scandia (space group R-3c, #167)
functional: DFT (PBE)
theoretical minimum vertical band gap: 4.319 eV
experiment: Sc2O3 (Ia-3): band gap 5.7 eV